Computed values

Formula & Symmetry & Case & Theory & Remark & Result \\
\hline
SnGeC$_2$ & P2$_1$/m & - & PBE & - & volume 14.7 Å3/atom \\
Ga$_2$SeS & P3m1 & I substitutional on Se (site 1 of 2), 1 in 8 & r²SCAN+D3(BJ) & doubtful: the moment doesn't fit the electron count, so bands are partly filled on this k-mesh & calculated maximum bandgap in the neighbourhood of the Fermi energy 0.781 eV; calculated HOMO-LUMO gap 0.000 eV \\
(110) TiNi$_2$AuZn$_2$ surface & P4mm & 8.4 Å film & PBE & - & near-Fermi-level density of states (DOS, window half-width ≈ 0.2 eV) 0.682 states/eV per atom; spin polarisation in the vicinity of the Fermi level 2.56 %; highest spin magnetic moment among all atomic sites 0.146 μB \\
Hf$_2$TiSnS$_8$ & Cm & isolated sheet, 2 layers & PBE+D3(BJ) & doubtful & VBM depth below vacuum 6.27 eV \\
Rb$_2$K$_3$Ba$_3$ & Pmma & neutral Rb vacancy (14-fold site), 32-atom cell, from the pure elements & PBEsol & - & energy of formation 0.40 eV \\
RbNa$_3$Li$_4$O$_4$ & Pm & - & PBEsol & - & density ρ 2.778 g/cm^3; average nearest-neighbour interatomic distance 2.093 Å; cell parameter a 5.873 Å; unit-cell parameter b 3.345 Å; c-axis length 7.492 Å; β (conventional cell) 90.45 deg \\
Li4ZnCd3As4 & P-43m & neutral As vacancy, 24-atom cell, from the pure elements & PET-OMat-S+D3(BJ) (machine-learned potential) & - & energy of formation 2.24 eV \\
(101) bismuth oxysulfide surface & I4/mmm & 10.9 Å film & PBEsol & - & VBM depth below vacuum 4.79 eV \\